Computed values

Within DFT-r2SCAN, Sr2AmNbO6 in P21/c, #14 is found to have a ΔH_f of -3.18 eV/atom.

HfCoRuIn in F-43m, #216 was studied in DFT-r2SCAN, where its minimum Co–In interatomic distance equals 2.74 Å, its minimum Hf–Co interatomic distance equals 2.74 Å and its minimum Hf–Ru interatomic distance equals 2.74 Å.